Calculated properties

According to r2SCAN, a Ru substitutional on Al in zirconium trialuminide (I4/mmm) (Al site, Wyckoff position 4d, Al3Zr-type (D0_23)) (remark: not checked against measurements) has a formation energy relative to that of Ru's most stable site (extreme Al-rich limit, where a native defect costs no energy) of 1.72 eV, a formation energy relative to that of Ru's most stable site (extreme Zr-rich limit, where a native defect costs no energy) of 0.00 eV and a formation energy relative to that of Ru's most stable site (chemical potentials midway between their two extremes) of 0.00 eV.